r²SCAN+rVV10 run on Li4Hg3Sb in I4/mmm, no. 139 finished: density = 8.31 g/cm³, energy above competing phases = 47 meV/atom, cohesive energy = 1.86 eV/atom, states at Fermi level = 0.24 per eV per atom
r²SCAN+rVV10 run on SrGeS3 in P2_1/c, no. 14 finished: density = 3.45 g/cm³, energy above competing phases = -3 meV/atom, cohesive energy = 4.33 eV/atom
DFT (r2SCAN) run on HfFe2Si2 in Pbcm, no. 57 finished: density = 8.75 g/cm³, energy above competing phases = -14 meV/atom, cohesive energy = 5.54 eV/atom, states at Fermi level = 0.49 per eV per atom
DFT (r2SCAN) run on La3Ni3Ga in Cmcm, no. 63 finished: density = 7.42 g/cm³, energy above competing phases = 18 meV/atom, cohesive energy = 4.48 eV/atom, states at Fermi level = 0.84 per eV per atom
DFT (r2SCAN) run on Cd4Te2SeS in I-42m finished: density = 5.47 g/cm³, energy above competing phases = 27 meV/atom, cohesive energy = 2.44 eV/atom
DFT-PBEsol run on HfSn in P2_13, no. 198 finished: density = 11.26 g/cm³, energy above competing phases = 103 meV/atom, states at Fermi level = 0.89 per eV per atom
DFT (r2SCAN) run on TiTaC2 in I4_1/amd, no. 141 finished: density = 9.86 g/cm³, energy above competing phases = -3 meV/atom, cohesive energy = 7.87 eV/atom, states at Fermi level = 0.27 per eV per atom
DFT (r2SCAN) run on SrPtGa in P2_13, no. 198 finished: density = 7.77 g/cm³, energy above competing phases = -17 meV/atom, cohesive energy = 4.36 eV/atom, states at Fermi level = 0.42 per eV per atom
DFT (r2SCAN) run on Zr3C2Sb in P63/mmc finished: density = 7.11 g/cm³, energy above competing phases = -13 meV/atom, cohesive energy = 6.76 eV/atom, states at Fermi level = 0.36 per eV per atom
r²SCAN+rVV10 run on B27 HfB finished: density = 12.25 g/cm³, energy above competing phases = 8 meV/atom, cohesive energy = 7.33 eV/atom, states at Fermi level = 0.37 per eV per atom [experiment: density 12.19 g/cm³ (orthorhombic, theoretical density)]
DFT (r2SCAN) run on FeAsTe in P2_1/c, no. 14 finished: density = 7.98 g/cm³, energy above competing phases = -4 meV/atom, cohesive energy = 3.38 eV/atom [experiment: density 7.98 g/cm³ (arsenopyrite type, 298 K, X-ray density)]
r²SCAN+rVV10 run on Sc2ZrTe4 in C2/m, no. 12 finished: density = 5.82 g/cm³, energy above competing phases = 30 meV/atom, cohesive energy = 4.80 eV/atom, states at Fermi level = 0.23 per eV per atom